Simulation summary

DFT (r2SCAN) gives an O atom (neighbours Zn at 1.96 Å (which has 4 O), In at 2.04 Å (6 O), In at 2.09 Å (6 O); 2.54 Å from the defect) at interstitial H (charge -1; as H on metal; nearest metals Ga at 1.7 Å, Zn at 1.8 Å, Ga at 2.5 Å, In at 2.9 Å and In at 3.2 Å) in melt-quenched amorphous InGaZnO$_4$ (quench rate 3 K/ps) (remark: not checked against measurements; a learned potential made the glass; usually not the lowest form at this charge; without the cell's charged background, about 0.2 eV higher per unit of positive charge; with the core hole its sign may differ) a ΔE$_B$(O 1s, initial state) with respect to the pristine-film O average of -0.92 eV and an O 1s BE shift (initial state only, same atom, defective minus pristine) of -0.76 eV.